DFT results

r²SCAN gives RhCu<sub>5</sub> [R32] a mean atomic volume of 12.0 Å³ per atom.

r²SCAN predicts that Li<sub>4</sub>Ca<sub>3</sub>Cr<sub>2</sub>N<sub>6</sub> [C2/m] has a mean atomic volume of 11.5 Å³ per atom.

r²SCAN predicts that CaFe4Sb12 [Im-3] has a mean atomic volume of 22.9 Å³ per atom.

r2SCAN+rVV10 predicts that Co<sub>2</sub>MnTe<sub>3</sub> [P2<sub>1</sub>/m] has a mean atomic volume of 22.8 Å³ per atom.

r²SCAN predicts that W<sub>7</sub>Mo<sub>5</sub> [C2/m] has a mean atomic volume of 15.8 Å³ per atom.

r²SCAN predicts that AcAmZr<sub>2</sub>O<sub>7</sub> [Imma] has a mean atomic volume of 14.5 Å³ per atom.

r2SCAN+U predicts that Ba2CuMn2F14 [C2/c] has a mean atomic volume of 14.3 Å³ per atom.

r²SCAN predicts that Na3Y2US6 [C2/m, no. 12] has a mean atomic volume of 23.2 Å³ per atom.